Computed values

Crystal & Case & Theory & Result \\
\hline
beta-Si3N4 & mercury dopant on a silicon site (Hg(Si)), -1 charge state, S = 1/2, symmetry close to Cs & HSE06 & total spin population on the Hg atoms 0.15 electrons; total spin population on the N atoms 0.83 electrons; total spin population on the Si atoms 0.02 electrons \\
B1 MgO & mercury dopant on a magnesium site (Hg(Mg)), q = -1, S = 1/2, near-Oh symmetry & HSE06 & total spin population on the Hg atoms 0.32 electrons; total spin population on the Mg atoms 0.12 electrons; total spin population on the O atoms 0.55 electrons \\
cassiterite (SnO2) & mercury dopant on a tin site (Hg(Sn)), +1 charge state, S = 1/2, approximate C2h symmetry & DD-PBE0 on HSE06 geometries & total spin population on the Hg atoms 0.16 electrons; total spin population on the O atoms 0.85 electrons; total spin population on the Sn atoms -0.01 electrons \\